Q: What does r2SCAN+rVV10 give for orthorhombic Li3Ba3LaSm2O9 in C222_1, orthorhombic?
A: The mass density is 6.03 g/cm³ and the E_hull (compound itself excluded from the hull) is 21 meV atom⁻¹.

Q: What does DFT-r2SCAN give for monoclinic TmTi31C32 in Cm, monoclinic?
A: The mass density is 5.08 g/cm³, the E_hull (compound itself excluded from the hull) is 82 meV atom⁻¹ and the total DOS at the Fermi energy is 0.17 per eV per atom.

Q: What does DFT-r2SCAN give for Ta4Mo9Sb2As2 in C2/m (no spin)?
A: The mass density is 11.04 g/cm³, the cohesive energy per atom is 5.60 eV/atom and the total DOS at the Fermi energy is 0.715 per eV per atom.

Task: estimate the DFT-r2SCAN result for tetragonal Ni2CuZn2Pb in P4/nmm, tetragonal.
Answer: mass density 9.45 g/cm³, cohesive energy per atom 3.17 eV/atom and total DOS at the Fermi energy 0.452 per eV per atom

Q: What does DFT-PBEsol give for monoclinic Ti4V2Ga2Ge4C3 in C2/c, monoclinic?
A: The mass density is 6.16 g/cm³, the E_hull (compound itself excluded from the hull) is 22 meV atom⁻¹ and the total DOS at the Fermi energy is 0.30 per eV per atom.

Q: What does DFT-r2SCAN give for Ca5Au2Sb in I4/mcm?
A: The mass density is 5.15 g/cm³, the E_hull (compound itself excluded from the hull) is 27 meV atom⁻¹, the cohesive energy per atom is 3.32 eV/atom and the total DOS at the Fermi energy is 0.49 per eV per atom.

Task: estimate the DFT-r2SCAN result for rhombohedral Sr2CaB2N4 in R-3m, rhombohedral.
Answer: mass density 3.51 g/cm³, E_hull (compound itself excluded from the hull) -8 meV atom⁻¹ and cohesive energy per atom 5.46 eV/atom

Task: estimate the r2SCAN+rVV10 result for TaMoTeF15 in P-3.
Answer: mass density 4.40 g/cm³, E_hull (compound itself excluded from the hull) 17 meV atom⁻¹ and cohesive energy per atom 4.50 eV/atom

Task: estimate the DFT-r2SCAN result for CaTa4O11 in P6322.
Answer: mass density 7.58 g/cm³, E_hull (compound itself excluded from the hull) -13 meV atom⁻¹ and cohesive energy per atom 7.29 eV/atom
In the lab, CaTa4O11 (P6322) shows a density of 7.6 g/cm³ (X-ray density).

Task: estimate the DFT-r2SCAN result for triclinic GdPaHf6O16 in P1, triclinic.
Answer: mass density 9.78 g/cm³, E_hull (compound itself excluded from the hull) 50 meV atom⁻¹ and cohesive energy per atom 7.71 eV/atom

Task: estimate the DFT-r2SCAN result for tetragonal HfCd in P4/nmm, tetragonal.
Answer: mass density 11.34 g/cm³, E_hull (compound itself excluded from the hull) -13 meV atom⁻¹, cohesive energy per atom 3.81 eV/atom and total DOS at the Fermi energy 0.50 per eV per atom

Q: What does DFT-r2SCAN give for rhombohedral LaHfN2 in R-3m, rhombohedral?
A: The mass density is 10.04 g/cm³, the E_hull (compound itself excluded from the hull) is -13 meV atom⁻¹, the cohesive energy per atom is 6.77 eV/atom and the total DOS at the Fermi energy is 0.27 per eV per atom.

Task: estimate the DFT-r2SCAN result for rhombohedral Mo2B9P13 in R3m, rhombohedral.
Answer: mass density 3.74 g/cm³ and cohesive energy per atom 5.09 eV/atom

Q: What does DFT-r2SCAN give for orthorhombic KHf2S4 in Pnma, orthorhombic?
A: The mass density is 5.75 g/cm³, the E_hull (compound itself excluded from the hull) is 70 meV atom⁻¹, the cohesive energy per atom is 5.39 eV/atom and the total DOS at the Fermi energy is 0.44 per eV per atom.

Q: What does r2SCAN+rVV10 give for RbNbTe2 in P63/mmc?
A: The mass density is 6.18 g/cm³ and the cohesive energy per atom is 3.93 eV/atom.

Task: estimate the DFT-r2SCAN result for cubic NaPb8Sn18Te27 in Fm-3m, cubic.
Answer: mass density 6.78 g/cm³, E_hull (compound itself excluded from the hull) 5 meV atom⁻¹, cohesive energy per atom 3.02 eV/atom and total DOS at the Fermi energy 0.17 per eV per atom

Task: estimate the r2SCAN+D4 result for orthorhombic RaSiN2 in Cmce, orthorhombic.
Answer: mass density 7.32 g/cm³ and E_hull (compound itself excluded from the hull) -149 meV atom⁻¹

Task: estimate the DFT-r2SCAN result for orthorhombic Lu2Th(CN2)5 in Pmmm, orthorhombic.
Answer: mass density 4.70 g/cm³, E_hull (compound itself excluded from the hull) 36 meV atom⁻¹ and cohesive energy per atom 6.41 eV/atom

Q: What does DFT-r2SCAN give for monoclinic RbY2Ti2TaO10 in P2_1/c, monoclinic?
A: The mass density is 5.23 g/cm³, the E_hull (compound itself excluded from the hull) is 32 meV atom⁻¹ and the cohesive energy per atom is 6.80 eV/atom.

Task: estimate the r2SCAN+rVV10 result for tetragonal Hg5In2S8 in I-4m2, tetragonal.
Answer: mass density 6.51 g/cm³, E_hull (compound itself excluded from the hull) 52 meV atom⁻¹ and cohesive energy per atom 2.62 eV/atom

Q: What does DFT-r2SCAN give for Ta2Se in C2/m?
A: The mass density is 11.87 g/cm³, the E_hull (compound itself excluded from the hull) is 38 meV atom⁻¹, the cohesive energy per atom is 6.64 eV/atom and the total DOS at the Fermi energy is 0.47 per eV per atom.

Task: estimate the DFT-PBEsol result for orthorhombic Nb2AuN in Cmcm, orthorhombic.
Answer: mass density 11.75 g/cm³, E_hull (compound itself excluded from the hull) 24 meV atom⁻¹ and total DOS at the Fermi energy 0.53 per eV per atom

Task: estimate the r2SCAN+rVV10 result for rhombohedral NaTa(BO3)2 in R-3, rhombohedral.
Answer: mass density 4.99 g/cm³, E_hull (compound itself excluded from the hull) 29 meV atom⁻¹ and cohesive energy per atom 6.68 eV/atom

Task: estimate the DFT-r2SCAN result for tetragonal Ba3Sc10Ru8 in P4/mmm, tetragonal.
Answer: mass density 5.12 g/cm³, E_hull (compound itself excluded from the hull) 55 meV atom⁻¹, cohesive energy per atom 5.04 eV/atom and total DOS at the Fermi energy 0.67 per eV per atom

Task: estimate the DFT-r2SCAN result for rhombohedral Rb2Ca8Si3As2 in R-3m, rhombohedral.
Answer: mass density 2.46 g/cm³, E_hull (compound itself excluded from the hull) 53 meV atom⁻¹ and cohesive energy per atom 3.23 eV/atom

Q: What does DFT-r2SCAN give for trigonal K2Cu3Si4O8Te2 in P-3m1, trigonal?
A: The mass density is 3.40 g/cm³, the E_hull (compound itself excluded from the hull) is 145 meV atom⁻¹, the cohesive energy per atom is 5.11 eV/atom and the total DOS at the Fermi energy is 0.17 per eV per atom.

Q: What does DFT-r2SCAN give for monoclinic Cu2ZnGe5P8 in C2, monoclinic?
A: The mass density is 4.31 g/cm³ and the cohesive energy per atom is 3.66 eV/atom.

Task: estimate the DFT-r2SCAN result for V4WMo3O22 in P1.
Answer: mass density 3.97 g/cm³, E_hull (compound itself excluded from the hull) 29 meV atom⁻¹ and cohesive energy per atom 5.80 eV/atom

Task: estimate the DFT-r2SCAN result for Th3Pd5-type Er3Si5.
Answer: mass density 7.04 g/cm³, E_hull (compound itself excluded from the hull) 10 meV atom⁻¹ and total DOS at the Fermi energy 0.31 per eV per atom

Task: estimate the r2SCAN+rVV10 result for ZrMo3Te6I2 in P63/mmc.
Answer: mass density 7.14 g/cm³, E_hull (compound itself excluded from the hull) 194 meV atom⁻¹ and cohesive energy per atom 3.85 eV/atom

Q: What does DFT-r2SCAN give for orthorhombic PbHgCd4O4(BO3)2 in Pnma, orthorhombic?
A: The mass density is 7.45 g/cm³, the E_hull (compound itself excluded from the hull) is 13 meV atom⁻¹ and the cohesive energy per atom is 4.21 eV/atom.

Q: What does DFT-r2SCAN give for triclinic GeNb6O16 in P-1, triclinic?
A: The mass density is 5.19 g/cm³, the E_hull (compound itself excluded from the hull) is 9 meV atom⁻¹ and the cohesive energy per atom is 6.57 eV/atom.